We ran r2SCAN on an O atom (neighbours Ga at 1.82 Å (which has 4 O), Ga at 1.82 Å (4 O), Zn at 2.15 Å (5 O); 2.85 Å from the defect) at interstitial H (charge -1; as H on metal; nearest metals In at 1.8 Å, In at 2.1 Å, Ga at 2.7 Å, Ga at 2.8 Å and In at 3.2 Å) in non-crystalline In–Ga–Zn oxide with [In]:[Ga]:[Zn] = 2:3:1 (remark: not checked against measurements; a learned potential made the glass; the structure isn't a minimum in HSE06; usually not the lowest form at this charge; includes a lasting rearrangement of the glass; without the cell's charged background, about 0.2 eV higher per unit of positive charge; with the core hole its sign may differ) and found that its initial-state contribution to the O 1s binding energy shift from the average over O atoms in the defect-free film is -0.02 eV and its initial-state oxygen 1s core-electron binding energy minus that of the same atom without the defect is -0.23 eV.

When an O atom (bonded to 2 Ga and 1 Zn; 3.36 Å from the defect) at an O vacancy (charge 0; the missing O was bonded to 1 Ga and 3 Zn; nearest metals Zn at 1.6 Å, Ga at 1.6 Å, Zn at 2.4 Å, Zn at 2.4 Å and Ga at 3.2 Å) in Ga-Zn-O in the amorphous phase (Ga:Zn at. ratio 1:5) is calculated with r2SCAN (remark: not checked against measurements; a learned potential made the glass; with the core hole its sign may differ), the initial-state contribution to the O 1s binding energy shift from the average over O atoms in the defect-free film is -0.21 eV and the initial-state oxygen 1s core-electron binding energy minus that of the same atom without the defect is -0.31 eV.

When an O atom (bonded to 2 In, 1 Ga and 1 Zn; 3.18 Å from the defect) at an O vacancy holding one H (charge -1; as H on metal; the missing O was bonded to 1 Ga and 2 Zn; nearest metals Zn at 1.6 Å, Ga at 1.6 Å, Zn at 2.6 Å, Zn at 2.7 Å and Zn at 3.4 Å) in non-crystalline In–Ga–Zn oxide with [In]:[Ga]:[Zn] = 2:1:1 is calculated with r2SCAN (remark: not checked against measurements; a learned potential made the glass; it may ionize in a larger cell; metals trap two of the electrons, and in HSE06 such forms are almost never as stable as charge +1; without the cell's charged background, about 0.2 eV higher per unit of positive charge; with the core hole its sign may differ), the initial-state contribution to the O 1s binding energy shift from the average over O atoms in the defect-free film is -0.07 eV and the initial-state oxygen 1s core-electron binding energy minus that of the same atom without the defect is 0.01 eV.

We ran r2SCAN on an O atom (bonded to 2 In and 1 Zn; 3.11 Å from the defect) at an O vacancy (charge 0; the missing O was bonded to 2 In, 1 Ga and 1 Zn; nearest metals Zn at 1.7 Å, In at 2.1 Å, In at 2.1 Å, Ga at 2.5 Å and In at 3.3 Å) in amorphous In-Ga-Zn oxide (In:Ga:Zn = 1:2:1) (remark: not checked against measurements; a learned potential made the glass; with the core hole its sign may differ) and found that its initial-state contribution to the O 1s binding energy shift from the average over O atoms in the defect-free film is -0.71 eV and its initial-state oxygen 1s core-electron binding energy minus that of the same atom without the defect is -0.07 eV.

When an O atom (bonded to 1 In, 1 Ga and 2 Zn; 3.21 Å from the defect) at an O vacancy with one H 2.3 Å away (charge -1; as H on metal; the missing O was bonded to 1 In and 2 Ga; the metals nearest to the vacant site are Ga at 1.5 Å, Zn at 1.6 Å, Zn at 2.3 Å, Ga at 2.5 Å and Ga at 3.0 Å) in amorphous InGaZnO4 is calculated with r2SCAN (remark: not checked against measurements; a learned potential made the glass; metals trap two of the electrons, and in HSE06 such forms are almost never as stable as charge +1; without the cell's charged background, about 0.2 eV higher per unit of positive charge; with the core hole its sign may differ), the initial-state contribution to the O 1s binding energy shift from the average over O atoms in the defect-free film is 0.03 eV and the initial-state oxygen 1s core-electron binding energy minus that of the same atom without the defect is -0.14 eV.

When an O atom (bonded to 3 Ga; 2.80 Å from the defect) at an O vacancy (charge 0; the missing O was bonded to 2 Ga and 1 Zn; nearest metals Ga at 1.4 Å, Ga at 1.5 Å, Zn at 2.1 Å, Zn at 3.1 Å and Ga at 3.1 Å) in Ga-Zn-O in the amorphous phase (Ga:Zn at. ratio 2:1) is calculated with r2SCAN (remark: not checked against measurements; a learned potential made the glass; with the core hole its sign may differ), the initial-state contribution to the O 1s binding energy shift from the average over O atoms in the defect-free film is -0.05 eV and the initial-state oxygen 1s core-electron binding energy minus that of the same atom without the defect is -0.15 eV.

When an O atom (bonded to 2 In, 1 Ga and 1 Zn; 3.65 Å from the defect) at an O vacancy (charge +2; the missing O was bonded to 2 In, 1 Ga and 1 Zn; nearest metals Ga at 2.0 Å, In at 2.1 Å, Zn at 2.2 Å, In at 2.2 Å and In at 3.4 Å) in non-crystalline In–Ga–Zn oxide with [In]:[Ga]:[Zn] = 3:2:1 is calculated with r2SCAN (remark: not checked against measurements; a learned potential made the glass; without the cell's charged background, about 0.2 eV higher per unit of positive charge; with the core hole its sign may differ), the initial-state contribution to the O 1s binding energy shift from the average over O atoms in the defect-free film is 0.36 eV and the initial-state oxygen 1s core-electron binding energy minus that of the same atom without the defect is 0.44 eV.

We ran r2SCAN on an O atom (bonded to 2 In and 2 Zn; 2.69 Å from the defect) at interstitial H (charge -1; as H on metal; nearest metals Zn at 1.6 Å, In at 2.0 Å, Zn at 2.4 Å, Zn at 2.7 Å and Zn at 3.1 Å) in In-Zn-O in the amorphous phase (In:Zn at. ratio 1:1) (remark: not checked against measurements; a learned potential made the glass; usually not the lowest form at this charge; includes a lasting rearrangement of the glass; without the cell's charged background, about 0.2 eV higher per unit of positive charge; with the core hole its sign may differ) and found that its initial-state contribution to the O 1s binding energy shift from the average over O atoms in the defect-free film is -0.20 eV and its initial-state oxygen 1s core-electron binding energy minus that of the same atom without the defect is 0.06 eV.

We ran r2SCAN on an O atom (bonded to 3 In and 1 Ga; 3.56 Å from the defect) at an O vacancy holding two H (charge +2; as one H on metal and a hydroxyl; the missing O was bonded to 3 In and 1 Ga; nearest metals Ga at 2.0 Å, In at 2.1 Å, In at 2.2 Å, In at 2.4 Å and In at 3.6 Å) in In-Ga-O in the amorphous phase (In:Ga at. ratio 3:1) (remark: not checked against measurements; a learned potential made the glass; without the cell's charged background, about 0.2 eV higher per unit of positive charge; with the core hole its sign may differ) and found that its initial-state contribution to the O 1s binding energy shift from the average over O atoms in the defect-free film is 0.23 eV and its initial-state oxygen 1s core-electron binding energy minus that of the same atom without the defect is 0.08 eV.

We ran r2SCAN on an O atom (bonded to 4 Zn; 3.03 Å from the defect) at interstitial H (charge -1; as a hydroxyl; nearest metals Zn at 2.2 Å, Zn at 2.5 Å, Zn at 2.6 Å, In at 2.8 Å and In at 2.9 Å) in In-Zn-O in the amorphous phase (In:Zn at. ratio 1:2) (remark: not checked against measurements; a learned potential made the glass; it may ionize in a larger cell; metals trap two of the electrons, and in HSE06 such forms are almost never as stable as charge +1; without the cell's charged background, about 0.2 eV higher per unit of positive charge; with the core hole its sign may differ) and found that its initial-state contribution to the O 1s binding energy shift from the average over O atoms in the defect-free film is -0.24 eV and its initial-state oxygen 1s core-electron binding energy minus that of the same atom without the defect is -0.14 eV.

When an O atom (bonded to 1 Ga and 3 Zn; 3.17 Å from the defect) at interstitial H (charge -1; as a hydroxyl; nearest metals Zn at 2.2 Å, Zn at 2.3 Å, Zn at 2.4 Å, Zn at 2.5 Å and Zn at 2.8 Å) in Ga-Zn-O in the amorphous phase (Ga:Zn at. ratio 1:1) is calculated with r2SCAN (remark: not checked against measurements; a learned potential made the glass; metals trap two of the electrons; includes a lasting rearrangement of the glass; without the cell's charged background, about 0.2 eV higher per unit of positive charge; with the core hole its sign may differ), the initial-state contribution to the O 1s binding energy shift from the average over O atoms in the defect-free film is -0.17 eV and the initial-state oxygen 1s core-electron binding energy minus that of the same atom without the defect is -0.09 eV.

We ran r2SCAN on an O atom (bonded to 3 Ga; 2.73 Å from the defect) at an O vacancy with one H 2.1 Å away (charge -1; as H on metal; the missing O was bonded to 3 Ga; the metals nearest to the vacant site are Ga at 1.4 Å, Ga at 1.6 Å, Ga at 2.2 Å, Ga at 3.2 Å and Ga at 3.6 Å) in Ga2O3 in the amorphous phase (remark: not checked against measurements; a learned potential made the glass; metals trap two of the electrons; without the cell's charged background, about 0.2 eV higher per unit of positive charge; with the core hole its sign may differ) and found that its initial-state contribution to the O 1s binding energy shift from the average over O atoms in the defect-free film is 0.13 eV and its initial-state oxygen 1s core-electron binding energy minus that of the same atom without the defect is -0.05 eV.